{"compound": "titania", "space_group": "P3221", "system": "+1.6% biaxial strain in the (0001) plane, other dimensions held", "method": "rev-vdW-DF2", "strain energy E_s [meV per atom]": 16.54, "average in-plane stress (tensile positive) [GPa]": 2.397}
{"compound": "AuHO2", "system": "two-dimensional (2D) nanosheet", "method": "DFT (PBE)", "remark": "doubtful", "electron affinity χ [eV]": 4.98}
{"compound": "Ni2Ge", "space_group": "P63/mmc", "system": "+1% biaxial strain in the (0001) plane", "method": "PET-MAD-S 1.6 (machine-learned potential)", "volume [A^3/atom]": 11.6}
{"compound": "Nb7TiN8", "space_group": "P2/m", "method": "DFT (PBEsol)", "mass density [g/cm3]": 8.153, "mean nearest-neighbor separation [Å]": 2.153, "lattice constant a [Å]": 5.330, "cell parameter along the b axis [Å]": 3.063, "unit cell dimension c [Å]": 10.27, "β (conventional cell) [degrees]": 100.2}
{"compound": "VMoN2", "space_group": "P4/mmm", "method": "MACE-MPA-0 (machine-learned potential)", "E_f [eV atom⁻¹]": -0.56}
{"compound": "NbZrHfVO8", "space_group": "I-4", "system": "at 3 GPa", "method": "AM05", "largest atomic spin magnetic moment [μ_B]": 1.417}
{"compound": "Mo2Ga3", "space_group": "P4/m", "system": "on the lattice of Ta2Ga3", "method": "r2SCAN meta-GGA", "N(E) within ~0.2 eV of E_F [states/eV per atom]": 0.809}
{"compound": "Mo4Ti", "space_group": "R-3m", "system": "at 4 GPa", "method": "DFT (PBEsol)", "N(E) within ~0.2 eV of E_F [states/eV per atom]": 0.891}
{"compound": "IrAl2", "space_group": "Fm-3m", "method": "WC", "N(E) within ~0.2 eV of E_F [states/eV per atom]": 0.419, "mean Fermi velocity ⟨v_F⟩ [10⁵ m/s]": 8.449}
{"compound": "SrPbSn2O6", "space_group": "I-42m", "system": "-2% uniaxial strain along [001]", "method": "DFT (PBE)", "volume [A^3/atom]": 13.8}
{"compound": "rock-salt zirconium monophosphide", "system": "at 2.5 GPa", "method": "DFT (PBEsol)", "N(E) within ~0.2 eV of E_F [states/eV per atom]": 0.440, "mean Fermi velocity ⟨v_F⟩ [10⁵ m/s]": 8.100}
{"compound": "zinc gallium telluride", "space_group": "I-4", "system": "on the lattice of CdGa2Te4", "method": "HSE06@PBE", "theoretical minimum direct band gap [eV]": 1.435, "lab value": "unstrained ZnGa2Te4 (defect chalcopyrite, I-4): band gap 1.35 eV (298 K, structure uncertain)"}